First-principles data

## Sr$_{5}$Bi$_{2}$OS (P4/mmm, No. 123)
PBEsol results
lowest optical phonon at the zone centre (negative if imaginary): -64.55 cm⁻¹